Simulation summary

- Cs2NaGdAt6 [Fm-3m]: r2SCAN+rVV10 effective DOS N_v (T = 300 K) 2.1e+20 per cm³, spacing between the uppermost valence band and the next one of like spin 0.00 eV, separation of the valence-band edges of the two spin channels 0.01 eV